DFT results

Compound, Space group, System, Method, Wavenumber below which vibrational modes carry 50% of the heat current [1/cm], Wavenumber below which vibrational modes carry 90% of the heat current [1/cm]
Ca2GeO4, Fddd, at 300 K, r²SCAN, 74, 195
orthorhombic CaCl2, Pnnm, at 300 K, r2SCAN+rVV10, 70, 206
BaMn(PO4)2, P-3, at 300 K, r2SCAN+U, 74, 368
La2MnZrS6, "P2_1/c, #14", at 600 K, r²SCAN, 41, 135
YScSe3, R3, at 600 K, r2SCAN+rVV10, 39, 94
PrTbYb2S6, "P2_1/m, #11", at 300 K, r2SCAN+rVV10, 44, 98
double perovskite Sr2EuRuO6, -, at 300 K, r²SCAN, 56, 153
PbCu3V2O8Cl2, "Ibam, #72", at 300 K, r²SCAN, 60, 292
CuAu-I ordered In0.5Ga0.5As, "P-4m2, #115", at 600 K, r2SCAN+rVV10, 43, 108
CN, Pnnm, at 300 K, r²SCAN, 261, 604
alpha-V2O5, Pmmn, at 600 K, r2SCAN+rVV10, 100, 607
Ba3Te2O9, "R-3c, #167", at 300 K, r²SCAN, 79, 354
Ba4Nb2WO12, "R3m, #160", at 300 K, r²SCAN, 54, 273
CsGdMnSe3, "Cmcm, #63", at 300 K, r2SCAN+rVV10, 42, 127
TaNiGa, F-43m, at 300 K, r²SCAN, 58, 121
Sr3ZnCoO6, "C2/c, #15", at 300 K, r2SCAN+U, 64, 177